Computed values

## Fe2CoNi (R3m), (11-20) facet, 6.2-Å-thick slab
HSE06 results
maximum local spin moment: 3.289 Bohr magnetons

## Co2AuSi4 (R-3m), point defect Ag_Au, substitution level 1/4
r2SCAN results
lattice parameter along the a axis: 3.690 angstrom
c lattice constant: 24.73 angstrom
mean distance between the dopant and its 8 nearest neighbours: 2.727 angstrom
change in cell volume per atom: 0.819 %

## PdNiIn3 (P-3m1), (11-20) facet, 4.4-Å-thick slab
LDA results
remark: doubtful
electronic density of states near the Fermi level (within about 0.2 eV): 0.536 states/eV per atom

## Sn4As3S (Cmmm), point defect B_i[0], 32-atom supercell, elemental reference states
PET-OMat-S (machine-learned potential) results
defect formation enthalpy ΔHf: 1.20 eV